Calculated properties

Q: What does DFT-PBEsol give for ordered Sc₀.₄Ga₀.₆N (space group Imm2)?
A: The modulus of rigidity (Hill average) is 64.31 GPa, the E_Hill is 170.8 GPa, the Poisson's ratio from the Hill-averaged bulk and shear moduli is 0.328, the polycrystalline P-wave velocity is 7.146 km s⁻¹ and the transverse sound velocity vt of the polycrystalline aggregate is 3.615 km s⁻¹.

Task: estimate the DFT-PBEsol result for GaB2P2Sb (space group P3m1).
Answer: modulus of rigidity (Hill average) 79.18 GPa, E_Hill 191.0 GPa, C11 213.0 GPa, C12 55.21 GPa, C13 44.48 GPa and C33 261.9 GPa

Q: What does DFT-PBEsol give for AuCaP (space group P6₃/mmc)?
A: The modulus of rigidity (Hill average) is 38.22 GPa, the E_Hill is 98.50 GPa, the C11 is 172.9 GPa, the C12 is 82.93 GPa, the C13 is 40.81 GPa and the C33 is 86.65 GPa.

Q: What does MACE-MPA-0 (machine-learned potential) give for Sc2ZrGaN (space group P4/mmm)?
A: The modulus of rigidity (Hill average) is 83.52 GPa, the E_Hill is 203.0 GPa, the C11 is 213.9 GPa, the C12 is 71.26 GPa, the C13 is 66.22 GPa and the C33 is 235.7 GPa.

Q: What does MACE-MPA-0 (machine-learned potential) give for In₂N₄SnZn (space group I4̄)?
A: The modulus of rigidity (Hill average) is 55.88 GPa, the E_Hill is 146.7 GPa, the C11 is 172.7 GPa, the C12 is 111.0 GPa, the C13 is 108.8 GPa and the C33 is 172.4 GPa.

Task: estimate the SevenNet-l3i5 (machine-learned potential) result for MnCdZnO3 (space group P-3m1) (remark: not the ground state).
Answer: modulus of rigidity (Hill average) 43.67 GPa, E_Hill 118.8 GPa, C11 195.8 GPa, C12 115.3 GPa, C13 106.1 GPa and C33 237.4 GPa

Q: What does PET-OMat-S (machine-learned potential) give for Fe2MnPd (space group Cmmm) (remark: not the ground state)?
A: The modulus of rigidity (Hill average) is 69.60 GPa, the E_Hill is 171.2 GPa, the Poisson's ratio from the Hill-averaged bulk and shear moduli is 0.230, the polycrystalline P-wave velocity is 4.726 km s⁻¹, the transverse sound velocity vt of the polycrystalline aggregate is 2.799 km s⁻¹ and the elastic Debye temperature θD is 395.0 K.

Q: What does MACE-MPA-0 (machine-learned potential) give for Ca3ZnO4 (space group I4/mmm)?
A: The modulus of rigidity (Hill average) is 67.48 GPa, the E_Hill is 167.9 GPa, the C11 is 184.6 GPa, the C12 is 57.00 GPa, the C13 is 70.92 GPa and the C33 is 225.8 GPa.

Q: What does DFT-PBEsol give for LiInS2 (space group I41/amd)?
A: The modulus of rigidity (Hill average) is 36.33 GPa, the E_Hill is 88.88 GPa, the C11 is 120.5 GPa, the C12 is 29.07 GPa and the C13 is 27.46 GPa.

Q: What does DFT-PBEsol give for Ni₂Sc₃Zn (space group P4/mmm)?
A: The modulus of rigidity (Hill average) is 48.72 GPa, the E_Hill is 126.7 GPa, the C11 is 167.4 GPa, the C12 is 83.82 GPa, the C13 is 72.95 GPa and the C33 is 158.1 GPa.

Task: estimate the PET-OMat-S (machine-learned potential) result for NiCuZnAl (space group P4mm).
Answer: modulus of rigidity (Hill average) 48.15 GPa, E_Hill 128.7 GPa, C11 155.4 GPa, C12 122.8 GPa, C13 119.8 GPa and C33 146.4 GPa

Q: What does MACE-MPA-0 (machine-learned potential) give for In₂LiNaO₄ (space group I4̄)?
A: The modulus of rigidity (Hill average) is 22.56 GPa, the E_Hill is 60.28 GPa, the frequency of the highest optical mode at Γ in the computed cell is 568.9 cm^-1, the Poisson's ratio from the Hill-averaged bulk and shear moduli is 0.336, the polycrystalline P-wave velocity is 4.511 km s⁻¹ and the transverse sound velocity vt of the polycrystalline aggregate is 2.243 km s⁻¹.

Q: What does DFT-PBEsol give for Al₃As₃GaSb (space group P3m1)?
A: The modulus of rigidity (Hill average) is 35.20 GPa, the E_Hill is 89.47 GPa, the C11 is 116.5 GPa, the C12 is 43.37 GPa, the C13 is 31.91 GPa and the C33 is 138.6 GPa.

Q: What does PET-OMAD-S (machine-learned potential) give for Ga2AlNP2 (space group I-4m2)?
A: The modulus of rigidity (Hill average) is 50.94 GPa, the E_Hill is 131.2 GPa, the C11 is 181.0 GPa, the C12 is 45.04 GPa, the C13 is 82.59 GPa and the C33 is 144.2 GPa.

Q: What does PET-OMAD-S (machine-learned potential) give for Ca₄SSe₅Sn₂ (space group C2)?
A: The modulus of rigidity (Hill average) is 29.42 GPa, the E_Hill is 74.17 GPa, the frequency of the highest optical mode at Γ in the computed cell is 219.8 cm^-1, the excess enthalpy over a mechanical mixture of Immm Ca₂SnS₃ and Immm Ca₂SnSe₃ is 3.553 meV per atom, the Poisson's ratio from the Hill-averaged bulk and shear moduli is 0.261 and the polycrystalline P-wave velocity is 4.497 km s⁻¹.

Q: What does PET-OMat-S (machine-learned potential) give for Pt₃Si₂ (space group Cmcm)?
A: The modulus of rigidity (Hill average) is 71.08 GPa, the E_Hill is 190.9 GPa, the frequency of the highest optical mode at Γ in the computed cell is 374.8 cm^-1, the Poisson's ratio from the Hill-averaged bulk and shear moduli is 0.343, the polycrystalline P-wave velocity is 4.613 km s⁻¹ and the transverse sound velocity vt of the polycrystalline aggregate is 2.254 km s⁻¹.

Task: estimate the MACE-MPA-0 (machine-learned potential) result for CoInPdSc (space group F4̄3m).
Answer: modulus of rigidity (Hill average) 43.54 GPa, E_Hill 116.3 GPa, Poisson's ratio from the Hill-averaged bulk and shear moduli 0.336, polycrystalline P-wave velocity 4.621 km s⁻¹, transverse sound velocity vt of the polycrystalline aggregate 2.296 km s⁻¹ and elastic Debye temperature θD 302.3 K

Task: estimate the rVV10 result for Bi₂Br₄ClI (space group Cm).
Answer: modulus of rigidity (Hill average) 5.97 GPa, E_Hill 15.63 GPa and Poisson's ratio from the Hill-averaged bulk and shear moduli 0.308

Q: What does PET-MAD-S 1.6 (machine-learned potential) give for Na2LiInBr6 (space group R3)?
A: The modulus of rigidity (Hill average) is 7.65 GPa, the E_Hill is 19.17 GPa, the C11 is 32.38 GPa, the C12 is 11.08 GPa, the C13 is 5.55 GPa and the C33 is 16.29 GPa.

Q: What does PET-OMat-S (machine-learned potential) give for YNi3Si2 (space group Cmmm)?
A: The modulus of rigidity (Hill average) is 76.25 GPa, the E_Hill is 195.7 GPa, the Poisson's ratio from the Hill-averaged bulk and shear moduli is 0.283, the polycrystalline P-wave velocity is 6.265 km s⁻¹, the transverse sound velocity vt of the polycrystalline aggregate is 3.445 km s⁻¹ and the elastic Debye temperature θD is 476.2 K.

Q: What does PET-MAD-S 1.6 (machine-learned potential) give for AsMoSb (space group Cmc2₁)?
A: The modulus of rigidity (Hill average) is 97.76 GPa, the E_Hill is 234.1 GPa, the Poisson's ratio from the Hill-averaged bulk and shear moduli is 0.197, the polycrystalline P-wave velocity is 5.598 km s⁻¹, the transverse sound velocity vt of the polycrystalline aggregate is 3.438 km s⁻¹ and the elastic Debye temperature θD is 419.1 K.

Task: estimate the DFT-r2SCAN result for Si3CO8 (space group C2).
Answer: modulus of rigidity (Hill average) 26.57 GPa, E_Hill 69.98 GPa, Poisson's ratio from the Hill-averaged bulk and shear moduli 0.317, polycrystalline P-wave velocity 6.682 km s⁻¹ and transverse sound velocity vt of the polycrystalline aggregate 3.460 km s⁻¹

Q: What does MACE-MPA-0 (machine-learned potential) give for C₃HfN₃Nb₅ (space group P3m1)?
A: The modulus of rigidity (Hill average) is 159.2 GPa, the E_Hill is 410.9 GPa, the C11 is 554.5 GPa, the C12 is 207.7 GPa, the C13 is 225.3 GPa and the C33 is 521.5 GPa.

Q: What does PET-OMat-S (machine-learned potential) give for Cd₃HgSTe₃ (space group Pm)?
A: The modulus of rigidity (Hill average) is 13.53 GPa, the E_Hill is 36.19 GPa, the Poisson's ratio from the Hill-averaged bulk and shear moduli is 0.337, the polycrystalline P-wave velocity is 3.068 km s⁻¹, the transverse sound velocity vt of the polycrystalline aggregate is 1.520 km s⁻¹ and the elastic Debye temperature θD is 157.1 K.